{"compound": "film of I41/a SrMoO4(001) on P-3m1 CaI2(0001)", "method": "r²SCAN+rVV10", "interface separation energy [J m-2]": 0.223, "shortest interfacial contact distance [angstrom]": 3.29, "interface dipole barrier [eV]": 0.287}
{"compound": "I41/a SrWO4(001) on P-43m Cu3VS4(100)", "method": "r²SCAN+rVV10", "interface separation energy [J m-2]": 0.486, "shortest interfacial contact distance [angstrom]": 2.03, "interface dipole barrier [eV]": -0.272}
{"compound": "film of R-3m CdCN2(01-12) on Fd-3m Si(100)", "method": "r²SCAN+rVV10", "interface separation energy [J m-2]": 1.42, "shortest interfacial contact distance [angstrom]": 1.79, "interface dipole barrier [eV]": -1.44}
{"compound": "film of Fm-3m KBr(100) on Pmc21 AlGaN2(010) [wurtzite (10-10)]", "method": "r²SCAN+rVV10", "interface separation energy [J m-2]": 0.434, "shortest interfacial contact distance [angstrom]": 2.68, "interface dipole barrier [eV]": -1.67}
{"compound": "film of Pnma Pt2Ge3(100) on Fm-3m YH2(110)", "method": "r²SCAN+rVV10", "interface separation energy [J m-2]": 2.35, "shortest interfacial contact distance [angstrom]": 1.72, "contact potential difference Φ(film) − Φ(substrate) [eV]": 2.85}
{"compound": "P4/nmm TaMoN(001) on P2/c ScNbO4(010)", "method": "r²SCAN+rVV10", "remark": "this method failed a lab check: work of separation", "interface separation energy [J m-2]": 1.66}
{"compound": "film of Pnma YAlO3(100) on Fd-3m La2Zr2O7(110), lattice match 2", "method": "r²SCAN+rVV10", "interface separation energy [J m-2]": 1.25, "shortest interfacial contact distance [angstrom]": 1.94, "interface dipole barrier [eV]": 0.499}
{"compound": "P63/mmc CuAlO2(10-10) on I-42m Ag2ZnSnS4(001)", "method": "r²SCAN+rVV10", "interface separation energy [J m-2]": 0.424, "shortest interfacial contact distance [angstrom]": 2.50, "interface dipole barrier [eV]": -0.454}